Computed values

With hybrid DFT (HSE06), we obtain for Cs4S7 (P1) a calculated smallest direct gap of 2.84 eV.
With r²SCAN+rVV10, we obtain for AgAl5Se8 (F-43m) a net magnetic moment μ of 0.00 μB per atom.
Calculations on Si: silicon with 3 H added and 1 Si removed, in charge state +1, structure dc8f0a with our DFT code (PBEsol) yield an energy relative to the initial configuration of -1.31 eV.
With our DFT code (PBEsol), we obtain for HfO2: the (−111) surface of monoclinic HfO2 with 1 N, 1 O and 2 H added, structure 99029e an energy relative to the initial configuration of -4.56 eV.
Calculations on Be3ZnPo2Te2 (Pm) with r²SCAN with spin-orbit coupling yield a CBM Rashba splitting parameter calculated with r²SCAN of 0.21 eV Å, a fraction of the CBM spin texture along a single axis (r2SCAN) of 89 %, a r²SCAN-calculated overall uniaxial share of spin polarisation at the conduction band edge of 89 % and a valley splitting Δ_v of the valence band edge at the r²SCAN level of 0.000 meV.
Calculations on tetragonal CeSF (P4/nmm, #129) with DFT (r2SCAN) yield a mass per unit volume of 5.72 g/cc, an energy relative to the most stable decomposition products of -50 meV atom⁻¹ and a cohesive energy (E_coh) of 5.96 eV atom⁻¹. As measured, CeSF (P4/nmm) has a density of 5.62 g/cm³ (tetragonal PbFCl type, 298 K, directly measured, not X-ray).
Calculations on Zn-doped CuGaSe2 (10^20.7 cm⁻³) grown at 650 °C with an anion share of 1 and a Cu share of 1 with VASP (PBEsol) yield an acceptor depth of 0.0408 eV and a supersaturation expressed as a chemical potential difference of -0.175 eV.
With DFT (r2SCAN), we obtain for tetragonal Ba2MnNbO6 (I4/mmm, #139) a maximum local magnetic moment of 3.24 μB, a volume magnetization μ_0M of 0.00 T and a lowest energy among non-FM spin configurations, referenced to FM of -13 meV per magnetic atom.